First-principles data

Zr at the Σ3 (112)[1-10] symmetric tilt grain boundary in bcc Mo, substituting for Mo 1.4 Å from the boundary plane, one solute atom per 0.73 nm²
functional: DFT (r2SCAN)
remark: this method missed its lab check
energy change on moving the solute from a substitutional site in bulk Mo to the segregation site: 0.04 eV